First-principles data

When Nb2Br7Cl in Cm is calculated with HSE06+D3(BJ)-ATM, the theoretical band gap is 1.75 eV.